* hexagonal La₂O₃, F on the O site neighboring Zr on the La site, charge -1, spin 1/2, on the O site with 6 La at a mean 2.73 Å, about C1 symmetry, nucleus: La with 7 O at 2.30 to 2.92 Å, 3.68 Å from the atom with the most spin: PBEsol on HSE06 geometries (remark: the cell is far too small for this state; the isotropic part lacks core polarization) ¹³⁹La isotropic hyperfine coupling constant 7.19 MHz, anisotropic HF constant b of ¹³⁹La (defined by A∥ = a + 2b) 7.15 MHz